ZrIr<sub>4</sub>Sn<sub>6</sub>(0 0 1) surface (I-42m), 4.8-Å-thick slab | SOGGA | work function 4.55 eV